[PET-OMAD-S (machine-learned potential)] orthorhombic CsPbBr3 in Pnma, -2.4% biaxial strain in the (001) plane: energy relative to the unstrained cell = 3.809 meV/atom, mean in-plane stress, positive in tension = -0.730 GPa
[rigid-ion Morse (force field)] MgZnO2 in P-4m2, at 15 GPa: volume = 10 Å³/atom